Computed values

| compound | space group | system | functional | lower limit of the electrochemical stability window vs. Zn [V] | specific capacity for the first step of reduction by zinc [mAh/g] | oxidative stability limit versus zinc [V] | Q_ox (first step, Zn extraction) [mAh/g] |
|---|---|---|---|---|---|---|---|
| NiAuZn | P4mm | metal: Zn | r²SCAN+rVV10 | 0.26 | 56 | 0.26 | 111 |